AlFeCo2 [Fm-3m, no. 225], substitutional tin impurity at the aluminum site, substituted fraction x = 1/8 / r2SCAN+rVV10 / total spin moment ms of the cell 41.05 Bohr magnetons / maximum spin magnetic moment on a single atom 2.991 Bohr magnetons
Al2NiTi, film with its surfaces parallel to the (001) planes, approximately 12 Å thick, indexed in the ordered unit cell, with Cu on the outermost Al sites / DFT (PBEsol) / vacuum work function 4.51 eV
Au5Cu3Sc2Ca6 [I4mm, no. 107] / DFT (PBEsol) / formation energy -0.50 eV/atom
Co2SnGe [P21/c] / PET-OMat-S (machine-learned potential) / arithmetic mean of the Voigt and Reuss shear moduli 54.35 GPa / Young's modulus (Voigt–Reuss–Hill average) 142.9 GPa / VRH Poisson's ratio 0.315 / longitudinal wave velocity of the polycrystalline aggregate 4.847 km/s / aggregate shear-wave velocity VS 2.521 km/s / Debye temperature derived from elastic moduli 340.5 K
SnAuScS2Se [Cmcm, no. 63], substitutional chlorine impurity at the selenium site, substituted fraction x = 1/6 / MS-PBEl (remark: doubtful: it includes the strain energy of another functional's geometry) / substitution energy E_sub -0.30 eV
AlCuPt2 [P4/mmm, no. 123], substitutional antimony impurity at the aluminum site, substituted fraction x = 1/8 / DFT (PBEsol) / electronic density of states near the Fermi level (within about 0.4 eV) 0.231 states/eV per atom
Au7Pd2Ca3 [C2/m, no. 12], substitutional strontium impurity at the calcium site (20-fold site), substituted fraction x = 1/9 / vdW-DF-C09 / electronic density of states near the Fermi level (within about 0.4 eV) 0.368 states/eV per atom
AlGa3Se4 [P3m1, no. 156], substitutional iodine impurity at the selenium site (site 5 of 8), substituted fraction x = 1/24 / rVV10 (remark: doubtful) / substitution energy E_sub 1.10 eV